DFT results

compound; symmetry; case; functional; remark; result
orthorhombic MgSiAsP; I212121; vacant magnesium site (VMg), growth conditions giving the lowest defect formation energy; r²SCAN with HSE06 band edges; further charges may be stable; energy of defect formation with the Fermi level at the gap centre 2.20 eV
Os4Al13; C2/m; Al migration by the vacancy mechanism, path: the easiest; r²SCAN on a learned potential's paths; -; migration energy ΔE_m 0.30 eV
Gd0.375Y0.625NbO4; C2/c; configurationally random alloy; DFT (r2SCAN); -; mean abs. μ_spin in Gd spheres 6.88 μ_B
hexagonal La5Sb3(10-11); P63/mcm; outermost layer half a layer of La, subsurface Sb, La, LaSb, La, Sb, 2 La and Sb; r²SCAN+rVV10; -; direction-averaged surface stress (tensile positive) 0.8 N/m
monoclinic CsOH·3H2O; P21/c; calcium dopant on a cesium site (CaCs); r²SCAN+rVV10 with HSE06 band edges; -; "number of unpaired spins in charge state +1 0.00; number of unpaired spins in charge state 0 1"
InGaZnO4; P2/m; Mg on Zn's site next to N on O's site, an ordered alloy; PBE0; "Mg_Zn–N_O(+5) has rearranged away from the named sites; Mg_Zn–N_O(+5) may not be converged; N_O(+5) may not be converged"; E_bind for Mg_Zn^{0} + N_O^{5+} -> (Mg_Zn-N_O)^{5+} (energy released on pairing) -0.55 eV
AgCdInS3; Cm; Y on Cd's site; hybrid DFT (HSE06); -; "donor level (+/0) above E_v 1.23 eV; donor level (+/0) below E_c 0.02 eV"
monoclinic Bi2In5Te(001); Cm; outermost layer 2 Bi, subsurface In; r²SCAN+rVV10; -; work function 4.18 eV
stannite HgCu2GeS4; I-42m; nitrogen dopant on a sulfur site (NS); r²SCAN with HSE06 band edges; -; "number of unpaired spins in charge state 0 1; number of unpaired spins in charge state -1 0.00"
monoclinic Pd5S2(110); C2/c; outermost layer S, subsurface Pd; DFT (r2SCAN); -; direction-averaged surface stress (tensile positive) 1.8 N/m
trigonal BiSiTe3; P-31m; bromine dopant on a tellurium site (BrTe), growth conditions giving the lowest defect formation energy; r²SCAN+rVV10 with HSE06 band edges; -; "defect formation energy of the +1 charge state for E_F at the valence band edge 0.14 eV; defect formation energy of the -1 charge state for E_F at the valence band edge 1.82 eV"
monoclinic gallium sesquioxide; -; pair made of interstitial gallium and a sulfur dopant on an oxygen site (Ga_i–S_O); DFT (r2SCAN); -; metastable double donor level (2+/+) above E_v 2.50 eV
hexagonal yttrium indate; P63cm; vacant oxygen site (VO), 6c (0.31, 0, 0.1); r²SCAN with HSE06 band edges; further charges may be stable; "number of unpaired spins in charge state +2 0.00; number of unpaired spins in charge state +1 1; number of unpaired spins in charge state 0 0.00"
tetragonal IrPrP(001); I41md; outermost layer half a layer of Pr, subsurface P; DFT (r2SCAN); -; work function 1.93 eV
triclinic RbSbS2; P-1; chromium dopant on an antimony site (CrSb), Wyckoff 2i, x = 0.28, y = 0.99, z = 0.59, growth conditions giving the defect its lowest formation energy; r²SCAN+rVV10 with HSE06 band edges; further charges may be stable; energy of defect formation with the Fermi level at the gap centre 1.16 eV
rhombohedral In2MgN2(10-14); R-3m; outermost layer In, subsurface N, from the bulk band edges; hybrid DFT (HSE06); -; ionisation energy 4.25 eV